Relaxed structures from a DFT study of interstitial H near the interface of Si3N4 on Si(111)

They can include metastable forms and reference structures, such as a clean host or a free molecule. Learned potentials proposed many of the starting structures, and made any amorphous part.

A periodic cell (H26N83Si172, charge -1), relaxed in r2SCAN:
281
Lattice="11.5491 0 0 0 13.3358 0 -0.9832 0.6514 26.3475" pbc="T T T"
Si 7.432 6.581 0.43
Si 1.62 3.409 0.496
Si 11.143 6.698 0.453
Si 3.622 6.95 0.551
Si 1.782 10.199 0.647
Si 11.225 0.325 0.737
Si 5.285 3.636 0.701
Si 5.659 10.26 0.689
Si 3.502 0.213 0.779
Si 9.301 10.252 0.914
Si 9.352 3.41 1.003
Si 7.485 0.205 1.152
Si 1.65 5.714 1.167
Si 11.306 9.021 1.234
Si 7.442 8.892 1.387
Si 3.683 9.125 1.448
Si 5.46 5.803 1.513
Si 1.581 12.415 1.49
Si 3.495 2.413 1.57
Si 7.267 2.5 1.603
Si 9.315 5.692 1.578
Si 5.461 12.435 1.573
Si 11.33 2.429 1.718
Si 9.429 12.435 1.796
Si 1.679 5.715 3.656
Si 11.329 9.035 3.703
Si 7.465 9.021 3.79
Si 3.645 9.074 3.807
Si 3.567 2.415 3.914
Si 7.395 2.443 3.941
Si 9.36 5.742 3.916
Si 5.525 5.777 3.877
Si 1.639 12.416 3.862
Si 5.492 12.44 3.905
Si 11.313 2.405 4.025
Si 9.431 12.41 4.077
Si 1.698 7.929 4.528
Si 3.577 4.648 4.627
Si 11.324 4.655 4.646
Si 9.405 7.975 4.621
Si 3.579 11.291 4.613
Si 7.427 11.275 4.615
Si 1.679 1.279 4.744
Si 5.493 1.315 4.72
Si 9.338 1.324 4.747
Si 7.427 4.651 4.708
Si 5.54 7.984 4.672
Si 11.338 11.228 4.681
Si 1.701 7.924 6.925
Si -0.246 4.626 7.014
Si 3.598 4.62 7.016
Si 5.524 7.971 7.025
Si 9.391 7.956 6.984
Si -0.225 11.285 7.021
Si 3.599 11.29 6.956
Si 7.422 11.298 6.984
Si 1.688 1.287 7.089
Si 5.521 1.309 7.066
Si 9.346 1.299 7.095
Si 7.452 4.635 7.052
Si 1.697 10.157 7.718
Si 9.361 10.189 7.715
Si 1.663 3.527 7.849
Si -0.226 6.841 7.763
Si 3.611 6.826 7.802
Si 7.445 6.858 7.793
Si 5.506 10.2 7.801
Si -0.255 13.527 7.842
Si 3.619 13.484 7.803
Si 5.539 3.532 7.866
Si 9.367 3.515 7.865
Si 7.414 13.507 7.875
Si 1.699 10.185 10.04
Si 9.362 10.187 10.036
Si -0.221 6.823 10.11
Si 7.426 6.836 10.142
Si 3.641 13.47 10.136
Si 1.656 3.526 10.227
Si 9.355 3.485 10.244
Si 3.636 6.791 10.172
Si 5.505 10.196 10.164
Si -0.247 13.558 10.213
Si 5.578 3.519 10.253
Si 7.409 13.494 10.268
Si -0.242 9.083 10.716
Si 3.62 2.365 10.84
Si 3.568 9.03 10.838
Si 7.455 9.072 10.839
Si 9.365 5.745 10.877
Si 1.701 12.4 10.879
Si 9.381 12.373 10.888
Si 1.694 5.76 11.017
Si -0.27 2.448 11.123
Si 5.559 5.731 11.116
Si 5.482 12.367 11.12
Si 7.454 2.357 11.176
Si -0.265 9.082 13.002
Si 3.616 2.348 13.137
Si 3.486 9.044 13.149
Si 9.364 5.806 13.196
Si 7.41 9.082 13.156
Si 9.391 12.346 13.21
Si 1.682 12.452 13.215
Si 1.786 5.803 13.408
Si -0.289 2.571 13.56
Si 5.606 5.732 13.563
Si 5.412 12.315 13.561
Si 7.479 2.307 13.657
Si 9.376 8.05 13.874
Si -0.189 11.254 13.889
Si 1.673 1.364 14.037
Si 5.446 8.088 13.999
Si 7.462 11.245 14.027
Si 3.653 4.475 14.098
Si 1.538 8.061 14.077
Si -0.245 5.035 14.211
Si 3.397 11.12 14.175
Si 9.544 1.065 14.304
Si 5.323 1.205 14.352
Si 7.649 4.656 14.355
H 7.651 11.038 15.495
N 9.691 8.225 15.588
N 5.401 8.698 15.618
N 0.16 11.222 15.627
N 1.959 1.448 15.747
N 3.542 3.866 15.699
H 7.074 2.146 15.804
N -0.535 5.868 15.827
N 1.045 8.429 15.797
N 3.008 10.449 15.811
N 9.857 13.581 15.86
N 8.109 4.803 16.05
H 9.367 9.107 15.975
N 4.784 1.215 16.083
H 6.155 8.358 16.212
Si 3.352 2.229 16.324
Si -0.416 7.616 16.317
Si 1.339 10.105 16.325
H 1.535 0.772 16.39
Si 4.311 9.565 16.624
H -0.286 3.157 16.678
Si 9.738 4.996 16.655
Si -0.575 12.391 16.665
N 7.15 2.247 16.815
N 10.288 3.371 16.856
Si 8.774 13.349 17.201
Si 7.113 3.936 17.274
Si 4.038 4.385 17.288
N 7.053 13.003 17.264
Si 5.952 1.137 17.398
N 5.643 4.628 17.508
H 3.238 7.612 17.494
H 8.21 7.825 17.528
H 3.525 12.433 17.566
H 1.995 5.397 17.677
N 5.225 10.567 17.664
N 9.678 11.896 17.661
N 0.656 13.056 17.735
N 3.669 8.489 17.778
N 3.282 2.858 17.902
N 2.935 5.511 18.04
N 10.851 8.151 18.04
N 1.004 10.4 18.02
Si 6.62 11.493 18.033
H 0.302 0.548 18.212
N 9.609 5.79 18.178
Si 9.653 2.7 18.293
N 9.39 1.029 18.437
Si 9.294 7.415 18.411
N 7.859 10.345 18.51
N 3.228 12.162 18.499
N 8.181 3.598 18.649
Si 1.566 11.936 18.713
N 5.148 1.413 19.048
H 10.087 5.345 18.954
Si 0.093 9.338 19.036
Si 9.243 11.207 19.142
H 0.175 3.483 19.172
Si 4.458 11.15 19.168
Si 4.445 8.364 19.292
N -0.591 2.879 19.44
N 6.139 8.096 19.356
Si 3.776 2.538 19.469
N 5.888 12.058 19.468
H 7.348 1.071 19.566
Si 7.351 9.245 19.669
Si 3.081 5.562 19.753
H 1.691 1.599 19.937
Si 8.705 0.641 19.954
N 8.491 7.765 19.989
N 10.356 10.153 19.995
N 3.711 7.111 20.141
Si 7.792 4.146 20.189
N 4.123 9.803 20.24
Si 5.601 13.552 20.209
N 4.07 4.146 20.281
N 6.618 5.39 20.299
N 1.187 8.994 20.345
N 8.599 12.309 20.314
N 1.524 11.966 20.444
N 2.452 1.969 20.501
N 1.524 6.093 20.53
Si 6.839 6.997 20.465
Si 2.2 7.677 20.821
H 9.087 7.879 20.819
N 9.285 4.498 20.946
Si 10.384 3.138 21.017
N 9.185 1.794 21.166
N 6.764 3.191 21.233
Si 5.514 4.395 21.235
N 7.216 9.937 21.192
N 4.401 12.922 21.297
Si 1.372 10.483 21.371
N 6.626 0.559 21.606
Si 2.793 12.498 21.636
N 0.349 3.9 21.79
Si 10.223 10.11 21.775
Si 7.71 11.546 21.773
Si 0.672 5.563 21.907
Si 7.62 1.92 21.982
Si 3.777 9.631 22.019
N 6.552 7.358 22.12
Si 2.079 1.958 22.215
N 2.751 10.918 22.336
N 2.715 8.249 22.361
Si 9.431 5.034 22.529
N -0.832 6.198 22.517
Si 6.618 8.995 22.524
N 0.159 10.448 22.513
N 9.135 11.167 22.597
Si 5.535 13.028 22.63
N 9.646 8.693 22.725
N 2.435 13.674 22.773
N 5.197 4.995 22.868
N 5.079 9.501 23.016
H 2.608 5.472 23.122
N 6.512 11.766 23.103
N 0.605 1.916 23.201
N 3.334 2.707 23.249
N 8.057 5.506 23.321
N 1.689 5.879 23.291
N 9.964 3.618 23.415
Si 6.465 6.139 23.38
Si 0.112 3.525 23.499
Si 10.497 7.48 23.635
N 7.823 1.914 23.678
Si 1.985 7.546 23.771
Si 8.914 9.902 23.77
N 4.986 0.607 23.986
Si 3.322 1.078 24.022
Si 4.398 3.867 24.003
N 7.34 9.446 24.044
N 0.436 8.212 24.131
Si 0.203 9.951 24.17
Si 5.824 10.368 24.331
Si 6.361 1.543 24.558
Si 9.13 2.679 24.595
Si 0.602 1.71 24.908
N 5.61 3.004 24.879
N 10.181 10.167 24.897
Si 8.354 5.716 25.001
H 3.895 8.095 24.987
H 2.055 11.18 24.974
N 9.693 6.879 25.118
N 0.648 3.491 25.171
H 6.291 3.684 25.216
N 6.737 6.469 25.15
N 2.98 7.672 25.16
H 4.989 12.419 25.222
H 3.413 5.614 25.306
N 1.144 10.842 25.261
H 10.129 11.112 25.262
N 2.184 1.002 25.386
N 10.36 1.477 25.36
N 3.875 4.715 25.388
H 5.424 9.233 25.403
N 4.963 11.419 25.387
N 8.547 4.049 25.601
H 7.596 13.29 25.597
H 8.124 11.287 25.824
N 7.063 0.774 25.867

A periodic cell (H26N83Si172, charge -1), relaxed in r2SCAN:
281
Lattice="11.5491 0 0 0 13.3358 0 -0.9832 0.6514 26.3475" pbc="T T T"
Si 1.615 3.384 0.506
Si 7.421 6.527 0.468
Si 11.153 6.701 0.467
Si 3.622 6.918 0.575
Si 9.32 9.829 0.648
Si 11.19 0.283 0.739
Si 5.28 3.577 0.714
Si 1.817 10.185 0.668
Si 5.684 10.215 0.729
Si 3.499 0.181 0.779
Si 9.346 3.393 1
Si 7.562 0.142 1.163
Si 1.644 5.682 1.174
Si 11.394 8.987 1.315
Si 5.449 5.735 1.525
Si 7.404 8.833 1.451
Si 3.702 9.097 1.465
Si 1.575 12.399 1.488
Si 5.49 12.421 1.535
Si 3.486 2.372 1.576
Si 7.271 2.446 1.599
Si 9.325 5.682 1.585
Si 11.322 2.397 1.708
Si 9.45 12.223 1.717
Si 1.677 5.698 3.663
Si 11.353 9.038 3.745
Si 7.431 9.007 3.828
Si 3.644 9.056 3.825
Si 3.563 2.395 3.919
Si 7.399 2.421 3.937
Si 9.358 5.726 3.923
Si 5.519 5.752 3.888
Si 1.637 12.399 3.861
Si 5.497 12.416 3.878
Si 11.306 2.385 4.017
Si 9.438 12.388 4.002
Si 3.571 4.628 4.633
Si 11.32 4.634 4.645
Si 1.702 7.908 4.552
Si 9.403 7.968 4.611
Si 3.582 11.28 4.607
Si 7.439 11.271 4.602
Si 1.673 1.262 4.741
Si 5.494 1.292 4.706
Si 9.337 1.286 4.729
Si 7.427 4.629 4.707
Si 5.524 7.954 4.698
Si 11.33 11.232 4.691
Si 1.705 7.91 6.941
Si -0.25 4.615 7.012
Si 3.594 4.607 7.022
Si 9.386 7.95 6.976
Si 5.516 7.955 7.044
Si -0.227 11.284 7.026
Si 3.6 11.282 6.951
Si 7.423 11.293 6.973
Si 1.683 1.277 7.087
Si 5.521 1.294 7.056
Si 9.345 1.286 7.082
Si 7.451 4.623 7.051
Si 1.696 10.151 7.715
Si 9.359 10.183 7.71
Si 1.658 3.517 7.848
Si -0.231 6.832 7.758
Si 3.608 6.81 7.82
Si 7.445 6.847 7.793
Si 5.508 10.194 7.797
Si -0.259 13.522 7.846
Si 3.617 13.476 7.798
Si 5.538 3.518 7.86
Si 9.365 3.5 7.859
Si 7.414 13.498 7.87
Si 1.698 10.183 10.038
Si 9.358 10.183 10.032
Si -0.225 6.82 10.106
Si 7.426 6.833 10.142
Si 3.638 13.467 10.131
Si 1.651 3.522 10.225
Si 5.576 3.515 10.247
Si 9.352 3.482 10.238
Si 3.634 6.785 10.183
Si 5.504 10.194 10.161
Si -0.25 13.556 10.214
Si 7.408 13.492 10.263
Si -0.245 9.081 10.714
Si 3.616 2.364 10.832
Si 3.566 9.029 10.838
Si 7.452 9.07 10.84
Si 9.364 5.741 10.876
Si 1.699 12.398 10.875
Si 9.378 12.37 10.885
Si 1.687 5.757 11.016
Si -0.275 2.447 11.121
Si 5.559 5.726 11.114
Si 5.48 12.366 11.116
Si 7.453 2.355 11.169
Si -0.268 9.086 13.001
Si 3.61 2.356 13.128
Si 9.363 5.811 13.195
Si 3.484 9.051 13.151
Si 7.406 9.087 13.158
Si 9.387 12.349 13.207
Si 1.679 12.456 13.211
Si 1.78 5.81 13.405
Si 7.476 2.314 13.647
Si -0.292 2.577 13.556
Si 5.603 5.737 13.56
Si 5.409 12.323 13.557
Si 9.372 8.054 13.875
Si -0.193 11.258 13.887
Si 1.669 1.37 14.029
Si 5.442 8.094 14.002
Si 7.458 11.251 14.028
Si 3.648 4.484 14.089
Si 1.536 8.067 14.077
Si -0.247 5.041 14.211
Si 3.394 11.128 14.174
Si 9.541 1.071 14.296
Si 5.319 1.218 14.338
Si 7.645 4.664 14.349
H 7.646 11.042 15.497
N 9.686 8.231 15.594
N 5.393 8.7 15.626
N 0.154 11.228 15.627
N 1.954 1.457 15.739
N 3.531 3.883 15.693
H 7.096 2.157 15.793
N -0.537 5.878 15.829
N 1.043 8.437 15.801
N 3.005 10.46 15.816
N 9.856 13.591 15.857
N 8.102 4.816 16.046
H 9.367 9.119 15.972
N 4.778 1.237 16.07
H 6.145 8.357 16.22
Si 3.341 2.247 16.315
Si -0.418 7.624 16.318
Si 1.334 10.113 16.326
H 1.534 0.78 16.382
Si 4.308 9.577 16.627
H -0.29 3.175 16.674
Si 9.73 5.012 16.65
Si -0.577 12.403 16.659
N 7.156 2.258 16.806
N 10.285 3.389 16.858
Si 8.773 13.366 17.196
Si 7.109 3.948 17.267
Si 4.027 4.401 17.279
N 7.051 13.018 17.259
Si 5.947 1.157 17.375
N 5.634 4.628 17.503
H 3.231 7.634 17.506
H 8.2 7.855 17.537
H 3.522 12.434 17.565
H 1.993 5.429 17.674
N 5.226 10.579 17.669
N 9.679 11.912 17.665
N 0.656 13.066 17.727
N 3.663 8.51 17.789
N 3.257 2.88 17.894
N 2.934 5.535 18.038
N 10.848 8.164 18.047
N 0.998 10.41 18.024
Si 6.62 11.51 18.03
H 0.312 0.564 18.2
N 9.594 5.808 18.173
Si 9.651 2.719 18.293
N 9.391 1.046 18.433
Si 9.288 7.432 18.41
N 7.858 10.364 18.52
N 3.227 12.168 18.5
N 8.176 3.615 18.646
Si 1.562 11.948 18.708
H 10.085 5.37 18.945
N 5.136 1.441 19.013
Si 0.092 9.347 19.044
Si 9.251 11.217 19.139
H 0.16 3.517 19.173
Si 4.46 11.164 19.171
Si 4.443 8.381 19.298
N -0.594 2.898 19.443
N 6.136 8.116 19.36
H 7.338 1.074 19.538
Si 3.761 2.558 19.456
N 5.891 12.078 19.471
Si 7.35 9.259 19.67
Si 3.078 5.579 19.75
Si 8.697 0.67 19.944
H 1.645 1.706 19.923
N 8.485 7.782 19.996
N 10.35 10.161 20.012
N 3.715 7.125 20.147
Si 7.794 4.185 20.179
Si 5.589 13.591 20.169
N 4.066 4.162 20.274
N 6.606 5.418 20.282
N 1.194 9.005 20.35
N 4.134 9.82 20.255
N 8.597 12.332 20.309
N 1.512 11.98 20.438
N 2.441 1.98 20.495
N 1.527 6.111 20.535
Si 6.832 7.017 20.469
Si 2.208 7.69 20.832
H 9.086 7.888 20.822
N 9.288 4.53 20.938
Si 10.379 3.162 21.021
N 9.172 1.819 21.155
N 6.775 3.245 21.235
Si 5.508 4.42 21.228
N 7.201 9.945 21.2
N 4.375 12.967 21.261
Si 1.369 10.498 21.365
N 6.572 0.663 21.565
Si 2.775 12.52 21.62
Si 7.745 11.551 21.716
N 0.347 3.919 21.793
Si 10.217 10.112 21.802
Si 0.669 5.58 21.911
Si 7.613 1.966 21.975
Si 3.773 9.653 22.03
N 6.53 7.362 22.135
Si 2.073 1.964 22.212
N 2.749 10.942 22.328
N 2.737 8.262 22.374
Si 9.432 5.053 22.528
N -0.835 6.224 22.515
Si 6.605 8.986 22.532
N 0.164 10.451 22.512
N 9.123 11.181 22.603
Si 5.492 13.148 22.573
N 9.62 8.717 22.782
N 2.428 13.68 22.771
N 5.187 5.001 22.869
N 6.53 11.9 23.003
H 2.611 5.488 23.117
N 5.08 9.558 23.056
N 0.598 1.92 23.194
N 3.336 2.7 23.244
N 8.058 5.519 23.321
N 1.692 5.895 23.291
N 9.955 3.619 23.398
Si 6.461 6.128 23.396
Si 0.105 3.527 23.499
N 7.817 1.91 23.666
Si 10.497 7.489 23.659
Si 1.987 7.555 23.782
Si 8.917 9.95 23.827
Si 3.3 1.08 24.035
Si 4.395 3.86 24.003
N 7.288 9.544 24.038
N 4.966 13.919 24.013
N 0.441 8.227 24.132
Si 5.95 10.658 24.071
Si 0.233 9.972 24.177
Si 6.364 1.534 24.567
Si 9.127 2.674 24.59
Si 0.581 1.706 24.908
N 5.615 2.999 24.863
N 10.228 10.256 24.882
Si 8.361 5.715 25.008
H 3.929 7.957 24.976
H 2.127 11.118 25.01
N 9.714 6.858 25.125
N 0.636 3.488 25.169
H 6.298 3.674 25.206
N 6.734 6.465 25.153
N 2.977 7.665 25.176
H 4.96 12.251 25.236
N 10.348 1.467 25.35
H 3.314 5.525 25.34
N 1.195 10.826 25.276
H 10.204 11.199 25.254
N 2.166 0.999 25.386
N 3.865 4.678 25.399
N 5.05 11.243 25.379
N 8.543 4.043 25.593
H 7.705 13.346 25.579
H 8.072 11.282 25.734
N 7.092 0.767 25.856
H 8.341 9.115 26.186

A periodic cell (H26N83Si172, charge -1), relaxed in r2SCAN:
281
Lattice="11.5491 0 0 0 13.3358 0 -0.9832 0.6514 26.3475" pbc="T T T"
Si 7.478 6.523 0.443
Si 11.181 6.67 0.429
Si 1.631 3.396 0.492
Si 3.652 6.925 0.563
Si 1.871 10.173 0.591
Si 11.238 0.301 0.716
Si 5.299 3.603 0.697
Si 5.712 10.208 0.705
Si 3.503 0.19 0.759
Si 9.383 10.214 0.834
Si 9.362 3.376 0.991
Si 7.509 0.169 1.133
Si 11.39 9.025 1.136
Si 1.674 5.693 1.18
Si 7.523 8.867 1.346
Si 5.486 5.765 1.513
Si 3.73 9.095 1.468
Si 1.595 12.377 1.457
Si 5.48 12.405 1.541
Si 3.507 2.384 1.562
Si 7.279 2.466 1.597
Si 9.363 5.67 1.578
Si 11.345 2.404 1.705
Si 9.454 12.389 1.761
Si 11.352 9.005 3.646
Si 1.697 5.687 3.659
Si 3.658 9.042 3.818
Si 7.473 8.98 3.757
Si 1.644 12.379 3.835
Si 3.573 2.384 3.906
Si 7.403 2.409 3.934
Si 5.535 5.741 3.876
Si 9.376 5.71 3.914
Si 5.499 12.404 3.88
Si 11.322 2.374 4.013
Si 9.446 12.372 4.047
Si 1.702 7.903 4.521
Si 3.587 4.615 4.627
Si 11.338 4.623 4.641
Si 9.428 7.953 4.59
Si 7.439 11.24 4.584
Si 3.585 11.264 4.602
Si 1.685 1.242 4.728
Si 5.499 1.281 4.705
Si 9.347 1.287 4.729
Si 7.441 4.619 4.7
Si 5.553 7.949 4.664
Si 11.348 11.186 4.658
Si 1.704 7.903 6.916
Si 3.601 11.269 6.946
Si -0.242 4.602 7.007
Si 3.602 4.595 7.014
Si 7.457 4.61 7.045
Si 5.534 7.948 7.017
Si 9.394 7.937 6.959
Si -0.222 11.261 7.001
Si 7.425 11.27 6.961
Si 1.689 1.262 7.076
Si 5.522 1.282 7.054
Si 9.349 1.272 7.08
Si -0.226 6.822 7.748
Si 1.698 10.136 7.709
Si 9.365 10.167 7.701
Si 1.665 3.503 7.841
Si 3.615 6.805 7.792
Si 7.454 6.836 7.782
Si 5.508 10.178 7.79
Si -0.253 13.501 7.831
Si 3.619 13.462 7.796
Si 5.544 3.506 7.856
Si 9.371 3.489 7.854
Si 7.416 13.48 7.859
Si 1.694 10.17 10.033
Si 9.358 10.171 10.026
Si -0.227 6.81 10.097
Si 7.427 6.821 10.132
Si 3.635 13.454 10.13
Si 1.65 3.509 10.22
Si 5.576 3.503 10.244
Si 9.353 3.467 10.234
Si 3.633 6.778 10.163
Si 5.501 10.18 10.155
Si -0.251 13.541 10.204
Si 7.404 13.475 10.255
Si -0.248 9.068 10.713
Si 3.615 2.352 10.827
Si 3.561 9.016 10.835
Si 7.451 9.058 10.832
Si 9.363 5.728 10.869
Si 1.694 12.384 10.875
Si 9.376 12.358 10.881
Si 1.686 5.747 11.006
Si -0.277 2.431 11.119
Si 5.556 5.718 11.103
Si 5.476 12.352 11.114
Si 7.451 2.34 11.164
Si -0.279 9.076 13.001
Si 3.602 2.346 13.122
Si 3.47 9.04 13.149
Si 7.397 9.076 13.15
Si 9.356 5.799 13.19
Si 9.377 12.338 13.205
Si 1.665 12.445 13.213
Si 1.769 5.801 13.398
Si 7.469 2.299 13.645
Si -0.304 2.561 13.559
Si 5.596 5.73 13.551
Si 5.396 12.311 13.558
Si 9.361 8.042 13.872
Si -0.207 11.247 13.892
Si 1.661 1.361 14.027
Si 5.431 8.088 13.997
Si 7.447 11.239 14.023
Si 3.639 4.478 14.078
Si 1.521 8.057 14.083
Si -0.257 5.03 14.213
Si 3.377 11.116 14.177
Si 9.529 1.051 14.31
Si 5.311 1.209 14.335
Si 7.636 4.653 14.343
H 7.641 11.03 15.491
N 9.668 8.217 15.591
N 5.386 8.704 15.615
N 0.13 11.212 15.63
N 1.949 1.451 15.734
N 3.524 3.88 15.681
H 7.101 2.148 15.792
N -0.55 5.867 15.828
N 1.024 8.424 15.805
N 2.984 10.447 15.815
N 9.834 13.565 15.868
N 8.091 4.808 16.037
H 9.343 9.102 15.971
N 4.771 1.233 16.062
H 6.143 8.37 16.209
Si 3.335 2.245 16.309
Si -0.439 7.615 16.326
Si 1.312 10.101 16.336
H 1.523 0.779 16.381
Si 4.298 9.573 16.625
H -0.305 3.169 16.686
Si 9.715 5.003 16.65
Si -0.596 12.382 16.676
N 7.147 2.255 16.804
N 10.268 3.379 16.862
Si 8.763 13.348 17.218
Si 7.096 3.944 17.263
Si 4.018 4.404 17.269
N 7.042 13.011 17.256
Si 5.94 1.152 17.37
N 5.624 4.631 17.492
H 3.233 7.62 17.502
H 8.165 7.852 17.541
H 3.494 12.437 17.555
H 1.986 5.435 17.67
N 5.215 10.579 17.661
N 9.673 11.905 17.709
N 0.646 13.069 17.712
N 3.661 8.499 17.782
N 3.248 2.885 17.883
N 2.929 5.539 18.029
N 10.816 8.165 18.05
N 0.958 10.408 18.029
Si 6.609 11.507 18.035
H 0.294 0.561 18.189
N 9.574 5.81 18.167
Si 9.632 2.708 18.299
Si 9.257 7.434 18.412
N 9.372 1.036 18.45
N 7.846 10.375 18.547
N 3.201 12.162 18.487
N 8.16 3.615 18.644
Si 1.537 11.945 18.701
H 10.083 5.382 18.933
N 5.126 1.446 18.998
Si 0.047 9.347 19.065
H 0.148 3.505 19.17
Si 4.442 11.17 19.16
Si 9.242 11.21 19.198
Si 4.433 8.387 19.297
Si 3.757 2.567 19.446
N -0.604 2.884 19.441
N 6.125 8.134 19.384
H 7.328 1.039 19.546
N 5.868 12.087 19.459
Si 3.075 5.585 19.743
Si 7.337 9.277 19.702
H 1.652 1.683 19.907
Si 8.687 0.65 19.97
N 8.472 7.783 20.006
N 3.704 7.131 20.146
N 10.315 10.134 20.072
Si 7.791 4.203 20.174
N 4.104 9.828 20.236
Si 5.568 13.597 20.158
N 4.064 4.17 20.267
N 6.601 5.438 20.28
N 1.181 9.001 20.335
N 1.47 11.989 20.427
N 8.601 12.322 20.386
N 2.433 1.997 20.479
N 1.521 6.106 20.523
Si 6.822 7.035 20.49
Si 2.189 7.691 20.823
H 9.089 7.882 20.818
N 9.293 4.536 20.923
Si 10.369 3.156 21.017
N 9.155 1.824 21.158
N 6.779 3.271 21.234
Si 5.506 4.434 21.222
N 7.207 9.944 21.235
N 4.344 12.962 21.238
Si 1.322 10.498 21.345
N 6.51 0.714 21.558
Si 2.743 12.52 21.603
N 0.348 3.914 21.785
Si 7.782 11.514 21.82
Si 0.67 5.578 21.901
Si 10.148 10.077 21.932
Si 7.589 1.976 21.965
Si 3.736 9.662 22.004
Si 2.059 1.982 22.193
N 6.53 7.372 22.16
N 2.709 10.945 22.303
N 2.706 8.263 22.369
Si 9.439 5.057 22.511
N -0.828 6.226 22.5
N 0.152 10.411 22.515
Si 5.458 13.16 22.548
Si 6.589 9.003 22.569
N 2.408 13.694 22.749
N 9.094 11.126 22.761
N 5.189 5.005 22.871
N 9.594 8.681 22.91
N 5.035 9.579 23.023
N 6.501 11.935 23.004
H 2.606 5.494 23.122
N 0.59 1.927 23.187
N 3.32 2.713 23.235
N 8.059 5.491 23.311
N 1.684 5.895 23.289
N 9.95 3.615 23.388
Si 6.475 6.127 23.395
Si 0.101 3.536 23.492
N 7.804 1.895 23.658
Si 10.512 7.455 23.693
Si 1.976 7.558 23.785
Si 3.28 1.088 24.012
Si 4.393 3.862 23.991
Si 5.888 10.686 24.043
N 4.935 13.919 24
N 7.197 9.598 24.062
N 0.437 8.23 24.19
Si 8.927 9.801 24.16
Si 0.296 10.002 24.184
Si 6.344 1.518 24.546
Si 9.121 2.652 24.566
H 10.394 11.548 24.791
Si 0.584 1.712 24.892
N 5.604 2.986 24.858
H 3.937 7.974 24.948
N 10.386 10.537 24.914
Si 8.389 5.652 24.993
H 2.37 10.871 25.037
N 9.808 6.679 25.136
N 0.631 3.492 25.164
H 6.299 3.655 25.187
N 6.78 6.447 25.157
N 2.997 7.654 25.165
N 1.383 10.773 25.241
H 4.833 12.262 25.201
N 10.354 1.456 25.334
H 3.379 5.574 25.319
N 2.161 1.008 25.375
N 3.878 4.694 25.388
H 8.892 8.878 25.388
N 4.976 11.263 25.354
N 8.525 3.987 25.589
H 7.641 13.294 25.567
N 7.055 0.738 25.84
H 8.151 11.275 25.758
